First-principles data

r2SCAN meta-GGA predicts that the (110) surface plane of cubic Ge1 Li2 Ni1 (#216) (no spin) has a work function φ of 3.8 eV. r2SCAN meta-GGA gives Ba7LaMnNb15O48 (P1) a calculated E_gap of 2.5 eV. HSE06 hybrid DFT predicts that Nb2O3(CO3)2 (C2/m) has a calculated E_gap of 3.7 eV. r2SCAN meta-GGA gives the (102) surface plane of tetragonal Al1 As8 Ga2 In5 (#81) a surface energy σ of 0.6 J m-2. r2SCAN meta-GGA gives Ca2Ni2O5 (Pbam) a magnetization M of 0.0 μB per atom. the study of a defect in DD-RSH-CAM (with r2SCAN+rVV10's lattice and size correction) predicts that a H interstitial defect (H_i) in rhombohedral Ga1 Mg2 O6 Sb1 (#146) has a DD-RSH-CAM formation energy of H_i⁺ at the VBM referenced to H2 gas of -3.48 eV. r2SCAN meta-GGA predicts that Ni7Pt (Fm-3m) has a max. atomic moment of 0.92 Bohr magnetons, a saturation magnetization of 0.72 T, a spin polarization ratio at the Fermi energy (absolute value) of 73 % and a FM stabilisation energy against the most favourable competing order of 65 meV per magnetic atom. r2SCAN+rVV10 gives monoclinic Ir1 Rh2 S4 (#12) a formation energy from the elements of -0.6 eV per atom. HSE06 hybrid DFT gives tetragonal Ca5 Ni4 O24 V6 (#98) a calculated lowest direct bandgap of 4.36 eV, a mass per unit volume of 3.95 g/cm³ and an energy above the convex hull of competing phases of -14 meV per atom. r2SCAN meta-GGA gives tetragonal La6 O6 Se3 Te2 Zn2 (#119) a volume of 22 Å³/atom. HSE06 hybrid DFT predicts that tetragonal Be1 N2 Si1 (#122) has a formation energy from the elements of -1.3 eV per atom. r2SCAN+rVV10 gives rhombohedral Mg2 Si2 Te1 Y2 (#166) (remark: without spin-orbit coupling) a calculated E_gap of 0.1 eV. r2SCAN+rVV10 gives orthorhombic Cs2 Sb2 Th1 (#72) a magnetization M of 0.0 μB per atom. r2SCAN meta-GGA gives tetragonal Al1 Ge1 Pt14 (#123) a shear modulus of 60 GPa and an E-modulus of 166 GPa. r2SCAN+rVV10 gives tetragonal F5 V1 (#79) a formation energy from the elements of -2.9 eV per atom. Experiment gives F5 V1 (orthorhombic, Pnma) a formation enthalpy of -1481 kJ/mol. r2SCAN meta-GGA gives the (213) surface plane of tetragonal Ga2 Ta1 (#139) (remark: perhaps lowered by a distortion) a surface energy σ of 0.9 J m-2.